DFT results

| Crystal | Symmetry | System | Theory | Remark | Result |
|---|---|---|---|---|---|
| yttrium aluminum nitride YAl3N4 | Cm | interstitial boron atom, an ordered alloy | DFT-r2SCAN | the guest may have taken a host atom's site | nearest-neighbour distance d_NN of B (neighbour: N), charge +3 1.59 Å |
| orthorhombic Ta3N5 | - | boron substitutional on tantalum, on the 8f site with 6 N neighbours at a mean 2.09 Å | DFT-r2SCAN | - | nearest-neighbour distance d_NN of B (neighbour: N), charge +4 1.45 Å; displacement of B from the lattice site in charge state +4 1.05 Å; nearest-neighbour distance d_NN of B (neighbour: N), charge -2 1.47 Å; displacement of B from the lattice site in charge state -2 1.03 Å |
| alpha-Si3N4 | P31c | interstitial B | DFT-HSE06 | - | nearest-neighbour distance d_NN of B (neighbour: N), charge +3 1.52 Å; nearest-neighbour distance d_NN of B (neighbour: N), charge +2 1.61 Å; nearest-neighbour distance d_NN of B (neighbour: N), charge -1 1.48 Å; nearest-neighbour distance d_NN of B (neighbour: N), charge -3 1.57 Å |
| indium aluminum nitride InAl7N8 | Cm | boron substitutional on aluminum, an ordered alloy, on the 4b site with 4 N neighbours at a mean 1.89 Å | DD-RSH-CAM | - | nearest-neighbour distance d_NN of B (neighbour: N), charge 0 1.61 Å; displacement of B from the lattice site in charge state 0 0.04 Å |
| wurtzite InN | P63mc | boron substitutional on nitrogen | DFT-HSE06 | - | nearest-neighbour distance d_NN of B (neighbour: N), charge +2 1.29 Å; displacement of B from the lattice site in charge state +2 2.97 Å |
| scandium aluminum nitride ScAl7N8 | Cm | boron substitutional on scandium, an ordered alloy | DFT-r2SCAN | this charge state isn't settled | nearest-neighbour distance d_NN of B (neighbour: N), charge +2 1.52 Å; displacement of B from the lattice site in charge state +2 0.54 Å; nearest-neighbour distance d_NN of B (neighbour: N), charge +1 1.64 Å; displacement of B from the lattice site in charge state +1 0.11 Å |
| Si2CN4 | Aea2 | interstitial B | DD-RSH-CAM | - | nearest-neighbour distance d_NN of B (neighbour: N), charge +3 1.44 Å; nearest-neighbour distance d_NN of B (neighbour: N), charge +1 1.31 Å; nearest-neighbour distance d_NN of B (neighbour: N), charge 0 1.34 Å; nearest-neighbour distance d_NN of B (neighbour: N), charge -1 1.46 Å; nearest-neighbour distance d_NN of B (neighbour: N), charge -2 1.47 Å; nearest-neighbour distance d_NN of B (neighbour: C), charge -3 1.57 Å |
| wurtzite AlN | P63mc | B on Al's site | DFT-r2SCAN | - | nearest-neighbour distance d_NN of B (neighbour: N), charge +1 1.63 Å; displacement of B from the lattice site in charge state +1 0.09 Å |